Calculated properties

[DFT (r2SCAN)] body-centered cubic elemental tantalum, (111)-plane biaxial strain: -1.5%: a = 3.292 angstrom, calculated density = 16.86 g/cc, mean nearest-neighbour distance = 2.831 angstrom, minimum distance from Ta to its nearest neighbors = 2.831 angstrom, longest Ta–X distance (X = first-shell neighbor) = 2.909 angstrom, out-of-plane strain ε_⊥ for the (111) orientation = 1.579 %; vs measured: unstrained Ta (Im-3m): density = 16.654 g/cm³ (given as specific gravity); unstrained Ta (body-centered cubic, Im-3m): a = 3.303 Å (293 K)
[B1WC] ordered InSb₀.₇₅P₀.₂₅ [No. 8], in the In₄As₃P lattice: calculated E_gap = 0.97 eV
[DFT (PBEsol)] CsRbSb₂Zn₂ [No. 164]: lowest Γ-point phonon frequency excluding acoustic modes (imaginary reported as negative) = 33.95 cm^-1, directionally averaged lattice thermal conductivity κ_L at 300 K = 1.917 W m⁻¹ K⁻¹, basal-plane (⊥ c) lattice thermal conductivity at T = 300 K = 2.504 W m⁻¹ K⁻¹, c-axis lattice thermal conductivity at 300 K = 0.742 W m⁻¹ K⁻¹, direction-averaged lattice contribution to the thermal conductivity at 300 K with every element isotopically pure = 1.951 W m⁻¹ K⁻¹
[DFT (r2SCAN)] Ba₃Ca₂S₆Sr [No. 8]: a = 22.57 angstrom, unit cell dimension b = 4.319 angstrom, lattice constant c = 7.493 angstrom, calculated density = 3.722 g/cc, mean nearest-neighbour distance = 3.002 angstrom, lattice angle β of the conventional cell = 109.4 degrees
[hybrid DFT (HSE06)] ordered GaP₀.₂₅Sb₀.₇₅ [No. 160]: near-Fermi-level density of states (DOS, window half-width ≈ 0.2 eV) = 0.019 states/eV per atom
[r2SCAN+D3(BJ)] TaB2F8 [C2/m], on the lattice of VB2F8: near-Fermi-level density of states (DOS, window half-width ≈ 0.4 eV) = 0.503 states/eV per atom
[HISS] AlCGa₃O₄ [No. 9] (remark: doubtful: it includes the strain energy of another functional's geometry): mixing enthalpy with respect to Cmc21 Al₄CO₄ and Cmc21 Ga₄CO₄ = 3.252 meV atom⁻¹
[DFT (r2SCAN)] rubidium bisulfide [No. 63]: a = 4.963 angstrom, unit cell dimension b = 7.205 angstrom, lattice constant c = 8.719 angstrom, calculated density = 2.525 g/cc, mean nearest-neighbour distance = 2.005 angstrom, minimum distance from Rb to its nearest neighbors = 3.322 angstrom
[Tersoff (force field)] 4H-Ge [P63/mmc], +3.6% biaxial strain in the (11-20) plane, other dimensions held: E_strain = 32.10 meV atom⁻¹, average of the two in-plane principal stresses (tension taken as positive) = 5.815 GPa
[SG4] Nb₂PtW [No. 71]: near-Fermi-level density of states (DOS, window half-width ≈ 0.4 eV) = 0.993 states/eV per atom
[DFT (r2SCAN)] lithium orthoantimonate [No. 218]: Poisson's ratio (Hill) = 0.336, aggregate compressional wave velocity V_P = 4.903 km s⁻¹, S-wave velocity of the polycrystalline material = 2.438 km s⁻¹, Θ_D (elastic) = 366.4 K
[DFT (PBEsol)] Al₄AsNP₂ [No. 25], -0.5% axial strain in the [001] direction (remark: doubtful): static ε_r = 12.9